1. GeSiO4 [Cmmm], neutral H interstitial, 24-atom cell, from the pure elements: DFT-PBE defect formation enthalpy ΔHf 2.80 eV
2. CaPbTi2O6 [P4mm, No. 99], neutral antisite Pb on the Ti sublattice (site 1 of 2), 40-atom supercell, referenced to the pure elements: MS2 (remark: doubtful: it includes the strain energy of another functional's geometry) defect formation enthalpy ΔHf 8.81 eV
3. TiNbRu2 [P4/mmm], neutral Ru vacancy, 32-atom cell, from the pure elements: MACE-MPA-0 (machine-learned potential) defect formation enthalpy ΔHf 1.69 eV
4. CdSnF6 [R-3, No. 148], neutral native Sn interstitial, 32-atom supercell, referenced to the pure elements: PET-OMAD-S (machine-learned potential) defect formation enthalpy ΔHf 0.73 eV
5. Ga4TeSe3 [P3m1, No. 156], neutral antisite Ga on the Te sublattice, 32-atom supercell, referenced to the pure elements: PBE+D3(BJ) defect formation enthalpy ΔHf 2.14 eV
6. TiHf3C3N [R3m, No. 160], neutral N-site vacancy, 32-atom supercell, referenced to the pure elements: SevenNet-0 (machine-learned potential) defect formation enthalpy ΔHf 3.44 eV
7. In3NAsSb [P3m1, No. 156], neutral In-site vacancy (next to 1 As and 3 Sb), 24-atom supercell, referenced to the pure elements: PBE+D3 (remark: doubtful: it includes the strain energy of another functional's geometry) defect formation enthalpy ΔHf 0.87 eV
8. BaCaTi2O6 [Amm2, No. 38], neutral O-site vacancy (3-fold site), 30-atom supercell, referenced to the pure elements: DFT-r2SCAN defect formation enthalpy ΔHf 5.44 eV
9. VTaNbC3 [P3m1, No. 156], neutral antisite vanadium on the Nb sublattice, 24-atom supercell, referenced to the pure elements: PET-MAD-S 1.6 (machine-learned potential) defect formation enthalpy ΔHf 0.36 eV
10. GeSi3 [Amm2, No. 38], neutral Si-site vacancy (next to 4 Si), +0.75% biaxial (11-20) strain, 32-atom supercell, Ge-rich conditions: PET-OMat-S (machine-learned potential) defect formation enthalpy ΔHf 3.42 eV
11. Ta2NbIr [Fm-3m, No. 225], neutral Ir-site vacancy, 32-atom supercell, referenced to the pure elements: PET-MAD-S 1.6 (machine-learned potential) defect formation enthalpy ΔHf 4.65 eV
12. In3AlN3P [Pm, No. 6], neutral antisite P on the In sublattice (site 2 of 3), 32-atom supercell, referenced to the pure elements: DFT-PBEsol defect formation enthalpy ΔHf -0.89 eV